DFT results

compound	system	method	remark	result
HfO2/SiO2 gate stack on Si(110)	Si dangling bond (backed by three Si, a centre of the Pb family) (charge -1; 0.4 Å into the Si from the Si/SiO2 interface at the channel's upper face; nearest its centre are Si at 0.0 Å, Si at 2.3 Å and Si at 2.3 Å) in a stack	PBEsol on HSE06 geometries	atoms' shifts narrowly missed their lab check; one small model of the interface	initial-state O 1s binding-energy shift caused by the defect (one atom 3.6 Å from the defect's centre) -0.27 eV; initial-state Si 2p binding-energy shift caused by the defect (mean over 3 atoms 3.7 Å from the defect's centre) -0.31 eV; initial-state O 1s binding-energy shift caused by the defect (one atom 3.7 Å from the defect's centre) -0.23 eV; initial-state Si 2p binding-energy shift caused by the defect (one atom 3.9 Å from the defect's centre) -0.19 eV; initial-state Si 2p binding-energy shift caused by the defect (one atom 4.0 Å from the defect's centre) -0.33 eV; initial-state Si 2p binding-energy shift caused by the defect (one atom 4.1 Å from the defect's centre, the lower in value of 2 sorts there) -0.30 eV
OH-terminated amorphous HfO2 (6.7 OH nm⁻²)	reaction O-H* + HfCl4 → O-HfCl3* + HCl at a full inhibitor layer of methanesulfonic acid (bound by MeSO3H + OH* → CH3SO3* + H2O; 4.2 per nm²), less one molecule per cell,, slab cell with a surface area of 1.19 nm²	r2SCAN+rVV10	one patch of a glass that a learned potential made; the reference layer relaxed to a lower form	reacting H-Cl distance at the transition state 1.31 Å; reacting Hf-O distance at the transition state 2.03 Å; reacting O-H distance at the transition state (shortest of 3) 0.97 Å; reacting O-H distance at the transition state (longest of 3) 3.92 Å; reacting Hf-Cl distance at the transition state 2.81 Å